Simulation summary

r2SCAN meta-GGA gives F interface diffusion at the Ir(111) ∥ α-quartz SiO2(0001) CSL interface (O-terminated) (commensurate 13:4 interface supercell, rotated 13.9°, SiO2 strained -0.4%/-0.4%) (remark: this method missed its lab check; an idealized interface; metastable, as the host can rebuild around the defect; some host atoms leave their sites in the lowest form; the defect probably lies lower away from the interface) an E(F_i) − E(most stable F state there) of 0.00 eV.